Formula; Method; Remark; Nearest-neighbour distance to Co at the saddle point for the most facile hop [Å]; Transition-state height above the clean surface's topmost atom, for the lowest-barrier hop [Å]; Bader charge in the transition state (TS) of the easiest hop [e]; Absolute Hirshfeld spin moment of the adatom at the saddle point of the easiest hop [Bohr magnetons]
single Cu adatom on the Co(0001) surface whose outermost layer is one-quarter Ta; RPBE; the added element's arrangement is assumed; 2.29; 1.90; -0.06; 0.00